First-principles data

## AcSbS (P4/nmm), 121Sb Mössbauer spectrum
r2SCAN+rVV10 results
isomer shift against InSb (Sb): -0.97 mm/s
quadrupole coupling (Sb): 19.77 mm/s
field gradient Vzz (Sb): -45.1 ×10²¹ V/m²
field gradient's asymmetry (Sb): 0.00

## Ca₂Pt₃Sb (R-3m, No. 166), Mössbauer signal from 121Sb nuclei
r²SCAN results
isomer shift against InSb (Sb): 2.20 mm/s
quadrupole coupling (Sb): -4.62 mm/s
field gradient Vzz (Sb): 10.5 ×10²¹ V/m²
field gradient's asymmetry (Sb): 0.00

## Y4SbAsTe2 (P2/m), 121Sb Mössbauer spectrum
r2SCAN+rVV10 results
isomer shift against InSb (Sb): 1.70 mm/s
quadrupole coupling (Sb): -0.50 mm/s
field gradient Vzz (Sb): 1.14 ×10²¹ V/m²
field gradient's asymmetry (Sb): 0.41

## Nb₄ZnC₂Sb (P-6m2, No. 187), Mössbauer signal from 121Sb nuclei
r²SCAN results
isomer shift against InSb (Sb): 0.86 mm/s
quadrupole coupling (Sb): 6.18 mm/s
field gradient Vzz (Sb): -14.1 ×10²¹ V/m²
field gradient's asymmetry (Sb): 0.00